We ran MS-B86bl on Y_La (site 1 of 3) in orthorhombic La5Ru2Ga (space group Fmmm) (site fraction 1/20) (remark: doubtful: it includes the strain energy of another functional's geometry) and found that its energy of substitution is -0.1 eV. We ran HSE06 on cubic Ra2CaSeO6 (space group Fm-3m) and found that its calculated band gap Eg is 3.9 eV. We ran r²SCAN on Li substituting for Cu (site 5 of 6) in CoCu6Al3 (space group P3m1) (4.17% Li) and found that its a-axis lattice constant is 2.661 Å, its c-axis length is 20.41 Å, its avg. dopant–NN distance (12 neighbors) is 2.623 Å and its relative change in mean atomic volume is 0.325 %. We ran r²SCAN-L on the (110) surface of Mg3Pd3Ga2 (space group Cmcm) (7.7 Å film) and found that its D(E) averaged from about 0.2 eV below to about 0.2 eV above EF is 0.419 states/eV per atom. We ran PET-OMAD-S (machine-learned potential) on Y substituting for Ca in CaZnIn5 (space group P4/mmm) (1 in 4) and found that its energy of substitution is -0.2 eV. We ran PBEsol on A15 Cr3Rh and found that its D(E) averaged from about 0.4 eV below to about 0.4 eV above EF is 1.427 states/eV per atom. When a (110) thin film of Mg2Sc2MnS6 (film thickness ~10 Å, plane indexed on the ordered lattice, O replacing the outermost S atoms) is calculated with r²SCAN, the E_vac − E_VBM is 4.2 eV. When the (110) surface of Fr2ScAgCl6 (space group Fm-3m) (11.0 Å film) is calculated with HSE06, the electron affinity is 3.1 eV. We ran HSE06 on orthorhombic Pd5Ag2Au (space group Cmmm) and found that its enthalpy of formation is -0.1 eV per atom. When a neutral Ni vacancy in V3Ni4Si4 (space group Immm) (33-atom cell) is calculated with PBEsol, the average outward relaxation of the first-neighbor shell around the defect is -0.195 Å and the displacement d_max of the most displaced host atom is 0.239 Å. We ran HSE06 on triclinic MnTiVSe4 (space group P1) and found that its a-axis lattice constant is 3.649 Å, its lattice constant b is 6.378 Å and its c-axis length is 7.132 Å. When a neutral Cl vacancy (site 2 of 3) in SnCl2 (space group C2/m) (27-atom cell) is calculated with rVV10, the calculated max. energy gap near EF is 1.172 eV and the calculated energy gap between occupied and unoccupied states is 0.108 eV. Experiment gives undoped SnCl2 (Pnma) a band gap of 3.9 eV.